Computed values

first transition state in the aqueous cleavage of the Si-O bond of Si(SiH3)3-OH (a cluster model of silicon) by F⁻, 3 further explicit waters, etchant at 1 mol/L, associative path; at this point: Si-F forms / ωB97M-V/SMD//B3LYP-D4 / bond order (Wiberg) of the nascent Si–F bond 0.17